Calculated properties

| Formula | Space group | Functional | G-modulus [GPa] | Modulus of elasticity [GPa] |
|---|---|---|---|---|
| KGaAl6 | R-3m | r2SCAN | 23 | 60 |
| CaPdSi3 | I4mm | r2SCAN | 39 | 103 |